formula	space group	system	functional	remark	result	expt.
YSc2In2N5	R3m, No. 160	-	PET-OMat-S (machine-learned potential)	-	cell volume per atom 12.7 Å³/atom	-
PbZnSSe	R3m	on the lattice of PbCdSSe	DFT (PBE)	-	total (electronic + ionic) dielectric constant 17.0	-
ordered W0.5Mo0.5S1.5Se0.5	P3m1, No. 156	+1.6% (0001) biaxial strain	GFN1-xTB (tight binding)	doubtful: it relaxed to a cell whose proportions differ from the given one's by over 8%	cell volume per atom 18.2 Å³/atom	-
ordered W0.5Mo0.5O3	P4/n, No. 85	under uniaxial strain of -2.25% in the [100] direction	DFT (PBE)	-	cell volume per atom 14.0 Å³/atom	-
HAlO2	Pmn21, No. 31	-	DFT (PBE)	-	lowest Γ-point phonon frequency excluding acoustic modes (imaginary reported as negative) 272.9 cm⁻¹; average high-frequency dielectric constant 3.194; polarization-averaged long-wavelength refractive index 1.787	HAlO2 (boehmite, Cmcm): refractive index = 1.624 (at 589.6 nm)
LiMg6MnO8	P4/mmm, No. 123	+2% (100) biaxial strain	rev-vdW-DF2	-	theoretical E_gap 0.00 eV	-
TiSiO4	P2, No. 3	under uniaxial strain of -3% in the [001] direction	SevenNet-l3i5 (machine-learned potential)	-	lowest Γ-point phonon frequency excluding acoustic modes (imaginary reported as negative) 17.99 cm⁻¹	-
ordered W0.5Mo0.5Se2	Pmmn, No. 59	under uniaxial strain of +0.5% in the [010] direction	MACE-MPA-0+D3(BJ) (machine-learned potential)	-	lowest Γ-point phonon frequency excluding acoustic modes (imaginary reported as negative) 21.15 cm⁻¹	-
BaSb2O6	P-31m	+2.4% biaxial strain in the (0001) plane, other dimensions held	DFT (PBE)	-	energy relative to the unstrained structure 15.49 meV per atom; average in-plane stress (σxx + σyy)/2 (tensile > 0) 6.041 GPa	-
InGa2Bi3	P3m1, No. 156	+1.5% (10-10) biaxial strain	PET-OMAD-S (machine-learned potential)	-	energy relative to the unstrained structure 2.765 meV per atom; average in-plane stress (σxx + σyy)/2 (tensile > 0) 0.901 GPa	-
WZrS3Se	P3m1	-	MS2	-	density of electronic states g(E) within roughly 0.2 eV on either side of the Fermi level 0.271 states/eV per atom	-
KLaZr2O6	Pmm2, No. 25	-	DFT-LDA	-	formation enthalpy -3.60 eV/atom	-